Simulation summary

Compound  Case  Method  Remark  ΔBE_final(Zn 2p3/2) vs. substrate peak [eV]
hydroxyl-terminated wurtzite ZnO(0001) with bridging OH at a surface density of 5.6 nm⁻²  surface Zn atom (bonded to 5 O; 1.1 Å below the adsorbate-free surface's top heavy atom; one of 2 alike) beside intact adsorbed aniline, adsorbed at an areal density of 0.92/nm²  r2SCAN ΔSCF on r2SCAN+rVV10 geometries  the slab has an unscreened polarization field; a bond of the surface opens  0.34